hexagonal Laves phase HfCr2, neutral hafnium vacancy (V_Hf), 36-atom cell
functional: DFT-r2SCAN
average nearest-neighbor outward relaxation at the defect site: -0.011 Å
maximum host-atom displacement: 0.119 Å

ordered In0.5Al0.5Sb (P3m1), (11-20) face, 4.5 Å film
functional: HSE06@PBE
computed VBM–CBM gap: 2.04 eV

PbTi3O8 (Cmmm), neutral titanium vacancy (V_Ti) (site 1 of 2), 24-atom cell, from the pure elements
functional: WC
formation enthalpy: 15.00 eV

beta-Hg
functional: DFT-PBEsol
electronic DOS in a window of about ±0.2 eV centered on the Fermi energy: 0.244 states/eV per atom
average Fermi velocity: 11.63 10⁵ m/s

PdSeS (Pca21), substitutional phosphorus impurity at the sulfur site (P_S), 25% P
functional: rev-vdW-DF2
computed gap between the highest occupied and lowest unoccupied levels: 0.000 eV

WMoSeTe3 (P3m1)
functional: rev-vdW-DF2
computed largest spacing between adjacent energy levels near the Fermi level: 0.640 eV
computed gap between the highest occupied and lowest unoccupied levels: 0.640 eV

TaMoS4 (P-6m2), neutral antisite sulfur on the molybdenum sublattice (S_Mo), 24-atom cell, from the pure elements
functional: PBE+D3(BJ)
formation enthalpy: 5.39 eV

Mo3WS4Te4, nanosheet
functional: DFT-r2SCAN
mean nearest-neighbour distance: 2.518 Å
thickness excluding van der Waals radii: 3.361 Å
a-axis lattice constant: 6.735 Å
average distance between W and its 6 nearest neighbours: 2.569 Å
average distance between Mo and its 6 nearest neighbours: 2.573 Å